First-principles data

| compound | space group | system | observed | functional | remark | specific surface energy [J/m2] |
|---|---|---|---|---|---|---|
| wurtzite GaSb | - | (11-20) slab, 6.5 Å film | - | DFT-PBEsol | - | 0.51 |
| Ga2 Zr3 | P4/mbm | (1 0 0) slab, 7.3 Å film | - | DFT (LDA) | doubtful: it includes the strain energy of another functional's geometry | 2.32 |
| La1 O3 Y1 | P3m1 | (11-20) slab, 3.8 Å film | - | DFT-PBEsol | - | 1.03 |
| PbSi2Ge3 | Imm2 | (010) surface, 6.1 Å film | - | DFT-PBEsol | - | 0.98 |
| cubic RbBH4 | F-43m | (001) surface, 10.4 Å film | - | DFT-PBEsol | - | 0.12 |
| Au1 Cu1 Sn2 | Pnnm | (0 1 0) slab, 10.8 Å film | - | PET-OMat-S (machine-learned potential) | - | 0.58 |
| In | I4/mmm | (001) surface, 6.9 Å film | In (I4/mmm): mean surface energy = 0.674 J/m² (high temperature, near melting point) | DFT-PBE | - | 0.36 |
| hexagonal RhB | - | (10-10) slab, 8.7 Å film | - | DFT-PBE | doubtful: it includes the strain energy of another functional's geometry | 2.36 |
| LiAg2Cd | Fm-3m | (110) surface, 4.6 Å film | - | DFT-PBE | doubtful: it includes the strain energy of another functional's geometry | 0.63 |
| Gd1 N1 | Fm-3m | (0 0 1) slab, 19.7 Å film | - | SevenNet-0 (machine-learned potential) | - | 0.74 |
| B20 CoSi | P213 | (001) surface, 6.6 Å film | - | DFT-PBEsol | - | 2.23 |
| TiCuAl4 | P4/nmm | (100) surface, 4.0 Å film | - | DFT (LDA) | doubtful: it includes the strain energy of another functional's geometry | 1.20 |
| ordered Hf0.5Zr0.5 | P-6m2 | (11-20) slab, 9.7 Å film | - | SevenNet-0 (machine-learned potential) | - | 1.62 |
| L11 NiCu | - | (11-20) slab, 4.9 Å film | - | DFT-PBEsol | - | 2.39 |
| In1 N4 Sc2 Y1 | I-4m2 | (1 0 0) slab, 4.6 Å film | - | revTPSS | doubtful: it includes the strain energy of another functional's geometry | 0.99 |
| Ge1 Si1 Zr1 | F222 | (1 1 0) slab, 6.6 Å film | - | DFT (LDA) | - | 2.13 |
| GeSiN2O | Cc | (010) surface, 11.3 Å film | - | MACE-MPA-0 (machine-learned potential) | - | 1.68 |
| L10 FePt | P4/mmm | (1 1 0) slab, 5.7 Å film | - | DFT-PBEsol | - | 2.55 |
| ordered Cd0.5Hg0.5Se | P3m1 | (11-20) slab, 6.5 Å film | - | DFT-PBE | doubtful: it includes the strain energy of another functional's geometry | 0.25 |
| ordered PbS0.8Se0.2 | Immm | (1 0 0) slab, 4.3 Å film | - | AM05 | doubtful: it includes the strain energy of another functional's geometry | 0.23 |
| C3 Ta2 V1 | I4/mmm | (1 1 0) slab, 8.8 Å film | - | DFT (LDA) | doubtful: it includes the strain energy of another functional's geometry | 2.00 |
| antifluorite Na2S | Fm-3m | (111) surface, 7.5 Å film | - | MACE-MPA-0 (machine-learned potential) | - | 0.31 |
| Pb4 Se5 Sn1 | I4/mmm | (1 0 0) slab, 4.4 Å film | - | DFT-PBE | - | 0.17 |
| C2 Hf3 N1 | I4/mmm | (0 0 1) slab, 6.9 Å film | - | DFT-PBEsol | - | 2.07 |
| Ta2B | Pbcn | (001) surface, 5.6 Å film | - | DFT-PBEsol | - | 2.98 |
| Bi1 O2 Y2 | I4/mmm | (1 0 1) slab, 11.1 Å film | - | DFT-PBE | doubtful: it includes the strain energy of another functional's geometry | 0.86 |
| D022 TiAl3 | - | (1 0 0) slab, 3.8 Å film | - | EAM (force field) | - | 1.10 |
| N1 Nb1 | I41md | (1 1 0) slab, 5.1 Å film | - | DFT-PBEsol | doubtful: it includes the strain energy of another functional's geometry | 3.07 |
| Hg1 S1 | P63mc | (10-10) slab, 10.8 Å film | - | DFT-PBE | doubtful: it includes the strain energy of another functional's geometry | 0.24 |
| Ni | - | (1 1 1) slab, 9.9 Å film | Ni (Fm-3m): mean surface energy = 1.82 J/m² | DFT (LDA) | - | 2.54 |
| C1 N1 Ti1 V1 | R3m | (11-20) slab, 4.4 Å film | - | vdW-DF2 | doubtful: it includes the strain energy of another functional's geometry | 2.53 |
| CsCl-type TaW | - | (1 1 0) slab, 6.9 Å film | - | MACE-MPA-0 (machine-learned potential) | - | 2.99 |